First-principles data

Cs3Nb2AsSe11 [Cc] / revPBE+D3 / lattice parameter a: 15.069 angstrom / length of lattice vector b: 13.740 angstrom / cell parameter along the c axis: 10.086 angstrom / unit-cell angle β: 97.63 degrees
wurtzite CdSe [P63mc] / vdW-DF2 / lattice parameter a: 4.495 angstrom / cell parameter along the c axis: 7.371 angstrom [measured: a = 6.05 Å]